Simulation summary

beta-MgMoO4 [C2/m], P substituting for Mg (site 1 of 2), 25% P
functional: LDA
net spin moment of the cell: 1 μB

SbAsSSe2 [Cm]
functional: r2SCAN+D3(BJ)
onset of strong absorption (10 per μm): 1.345 eV
reflectance at 589 nm: 52.58 %
refractive index at 589 nm: 4.993
extinction coefficient at 589 nm: 2.490
refractive index at 193 nm: 0.980
extinction coefficient at 193 nm: 1.693

Cs2NaVF6 [R-3m], Pb substituting for V (site 1 of 2), 1 in 4
functional: r2SCAN+rVV10
net spin moment of the cell: 5 μB
largest spin moment on one atom: 1.600 μB

Mg3GaSn4 [#47], neutral antisite Sn on the Ga sublattice (SnGa), 32-atom host supercell
functional: LDA
density of states within about 0.4 eV of the Fermi level: 0.436 states/eV per atom

LaTiAlGe2 [I-4m2], neutral Ti vacancy, 25-atom cell, from the pure elements
functional: HSE06
remark: doubtful: it includes the strain energy of another functional's geometry
defect formation energy: 1.27 eV

Pt6CuAgZn [#42]
functional: MACE-MPA-0 (machine-learned potential)
transverse speed of sound in a polycrystal: 1.918 km/s
elastic Debye temperature: 259.1 K

NaAuPbTe2 [#2], neutral Na vacancy (VNa), relative to the pure elements, supercell of 30 atoms
functional: PBEsol
defect formation energy: 2.21 eV

BaNi2P2O8 [#148], Sn atom occupying a P lattice site (SnP), 1 of 8 replaced
functional: BEEF-vdW
remark: not the ground state
net spin moment of the cell: 15 μB
largest spin moment on one atom: 1.597 μB

Li2Si3GeAs6 [#1]
functional: LDA
remark: doubtful: it includes the strain energy of another functional's geometry
energy of mixing from LiGe2As3 and LiSi2As3 in the Imm2 structure: -0.067 meV/atom

Mg4Pd2GaAl [#187], (11-20) slab, slab thickness = 10.9 Å
functional: LDA
remark: doubtful: it includes the strain energy of another functional's geometry
surface energy: 1.29 J/m2

PtN2, (001) film, about 12 Å thick
functional: r²SCAN
work function: 4.94 eV

Mg4Au3Cu [#166]
functional: MACE-MPA-0 (machine-learned potential)
remark: without LO-TO splitting
top optical phonon: 254 cm-1